DFT results

- C substituting for Si at the Σ9 (221)[1-10] symmetric tilt grain boundary of fluorite CoSi<sub>2</sub>, solute concentration per unit boundary area: 0.79 nm⁻²: r2SCAN meta-GGA (remark: not checked against measurements) E<sub>seg</sub> (best site, relative to the matching site in bulk CoSi<sub>2</sub>, negative if bound) -1.24 eV